compound; system; method; remark; Ru_Cu–V_Cu pair migration barrier along [1̄01] [eV]; Ru_Cu–V_Cu pair migration barrier along [12̄1] [eV]
Ru transport along the coincidence interface of Cu(111) with TaN(0001) of WC type, N-terminated; commensurate 4:3 interface supercell, rotated 30°, TaN strained -0.6%/-0.6%; r²SCAN; "this method missed its lab check; an idealized interface"; 1.39; 1.39